First-principles data

Calculations on La vacancy in LaSi2P6 in Cmc21 (site 4a at 0 0.31 0.98, in the growth that favours it most) with r2SCAN with HSE06 band edges (remark: further charges may be stable) yield a formation energy (E$_F$ = E$_g$/2) of 2.10 eV.
Calculations on Zn$_\text{Te}$ in ordered Mg$_{0.75}$Zn$_{0.25}$Te in P-43m (in the growth that favours it most) with r2SCAN+rVV10 with HSE06 band edges (remark: further charges may be stable) yield a formation energy (E$_F$ = E$_g$/2) of 3.23 eV.
With r2SCAN with HSE06 band edges, we obtain for v$_\text{F}$ in BaTiF$_6$ (barium hexafluorotitanate) in R-3m (in the growth that favours it most) a formation energy (E$_F$ = E$_g$/2) of -1.27 eV.
Calculations on Sb$_\text{Te}$ in InSiTe$_3$ in C2/m (site 8j at 0.24 0.17 0.74, in the growth that favours it most) with r2SCAN+rVV10 with HSE06 band edges yield a formation energy (E$_F$ = E$_g$/2) of 0.96 eV.